Calculated properties

crystal, system, functional, remark, adsorption energy before reaction (negative if bound) [eV], reaction energy (from the separated reactants to the product) [eV]
Si(100)-(2×1):F with one F on each dimer atom, "etch step F2(g) → F (on a further Si) + F (on a further Si and a further Si), with the surface's Si-Si parted (the first reaction of F2 near the Si-Si back bond of (*Si)SiF3; once the site has reacted with 2 F2), cell area 1.18 nm²", RPBE//r2SCAN+rVV10, not checked against measurements, 0.12, -4.74